First-principles data

Calculations on V4C3Si (No. 194) with mBEEF yield a density of states within about 0.4 eV of the Fermi level of 0.616 states/eV per atom.

Calculations on Al16Pt7Ti6 (No. 225) with r2SCAN+SOC yield a density of states within about 0.4 eV of the Fermi level of 0.287 states/eV per atom.